Simulation summary

At the optB86b-vdW level, trigonal InSbSe (No. 156) shows a calculated band gap E<sub>g</sub> of 0.0 eV.
According to a fit to the RPA's screening (on r²SCAN's bands), calcite-type scandium borate (No. 167) has an inverse screening length of 1.48 Å⁻¹.
At the r2SCAN level, orthorhombic CuPS (No. 62) shows a net spin moment of 0.0 μB/atom.
At the r²SCAN+U level, a neutral O vacancy in Lu2Co(SeO4)2(TeO3)2 (P-1) (O-rich) shows an E<sub>f</sub> of 1.4 eV.
At the r2SCAN level, trigonal Ba<sub>4</sub>Ta<sub>2</sub>O<sub>9</sub> (No. 150) shows an enthalpy of formation of -3.3 eV atom⁻¹.
At the r²SCAN+rVV10 level, rhombohedral LaAg<sub>8</sub>Te<sub>6</sub> (No. 148) (remark: with most of the surface rearranged) shows a particle elongation (Gibbs–Wulff construction) of 1.15, a degree of flatness of the equilibrium particle shape of 1, a fractional area of the dominant set of symmetry-equivalent faces on the Wulff polyhedron of 38 %, a weighted surface energy of the Wulff shape of 0.49 J m⁻², an E<sub>f</sub> of a 5 nm nanoparticle of -0.247 eV atom⁻¹ and a Wadell sphericity of the Wulff polyhedron of 0.95.
According to r2SCAN, CuNi2Se6 (Pnnm) has a maximum local moment m<sub>max</sub> of 1.06 μB, a saturation magnetisation μ_0M_s of 0.00 T, a Fermi-level spin polarization magnitude of 0.00 % and a magnetic energy difference ΔE = E<sub>other</sub> − E<sub>FM</sub> (lowest-energy other order) of -46 meV per magnetic atom.
According to r2SCAN, trigonal LaErO<sub>3</sub> (No. 156) has an enthalpy of formation of -3.8 eV atom⁻¹.
According to r2SCAN, hexagonal Ta<sub>8</sub>W<sub>6</sub>Mo<sub>2</sub>PtC<sub>8</sub>N<sub>7</sub> (No. 187) has an average volume per atom of 11 A^3/atom.
At the r2SCAN level, orthorhombic Er<sub>2</sub>TiTa<sub>2</sub>Si<sub>4</sub> (No. 62) (remark: 4f moments left out) shows a net spin moment of 0.0 μB/atom.
According to HSE06, tetragonal Ra<sub>3</sub>Ba<sub>4</sub>O<sub>2</sub>(O<sub>2</sub>)<sub>5</sub> (No. 139) has a calculated band gap E<sub>g</sub> of 2.7 eV.
According to HSE06, GeSeF2 (Pna21) has a calculated band gap E<sub>g</sub> of 4.2 eV.